Simulation summary

Crystal & Space group & Case & Theory & Remark & Result \\
\hline
orthorhombic Cu1 Fe2 Pd6 & Fmmm & - & HSE06 hybrid DFT & - & theoretical band gap 0.00 eV \\
cubic Ga1 Rh7 & Fm$\bar{3}$m & substitutional Al impurity at the Ga site, 1 in 4 & r2SCAN meta-GGA & - & density of states within about 0.4 eV of the Fermi level 0.973 states/eV per atom \\
tetragonal Pd1 Rh1 Sc2(110) slab & P4/mmm & 6.8 Å film & DFT (PBEsol) & - & surface energy 1.51 J/m2 \\
Na2NiPbO4 & P2/m & - & HSE06 hybrid DFT & doubtful & theoretical widest gap near the Fermi level 2.068 eV \\
Ga6AlAs6Sb & R3m & neutral Ga vacancy (site 6 of 6), 42-atom cell & HSE06 hybrid DFT & - & theoretical gap between filled and empty levels 0.000 eV \\
Sc2FeIn & P4/mmm & (110) surface, 9.0 Å film & r2SCAN meta-GGA & doubtful & surface energy 1.63 J/m2 \\
CuC$_{3}$NH$_{4}$I & - & neutral antisite N on the C sublattice (next to 1 H) in a sheet, 40-atom cell & HSE06 hybrid DFT & - & theoretical widest gap near the Fermi level 1.955 eV; theoretical gap between filled and empty levels 1.955 eV; net spin moment of the cell 1 μB; largest spin moment on one atom 0.217 μB \\
Al2Te2ClBr & Cm & neutral Al vacancy (next to 1 Br), 36-atom cell & r²SCAN+D3(BJ) & - & mean outward shift of the defect site's first shell of neighbours -1.389 Å; largest shift of a host atom 1.905 Å \\